DFT results

crystal; space group; case; functional; V/N [Å3/atom]
tetragonal LSAO; I4mm; -; MACE-MPA-0 (machine-learned potential); 12.9
tetragonal YSc2SnC; P4/mmm; -; r2SCAN-L; 20.1
rhombohedral Bi4Se3; R-3m; -; r2SCAN+D3(BJ); 30.8
monoclinic PdCu2; C2/m; at 16 GPa; DFT-PBEsol; 11.6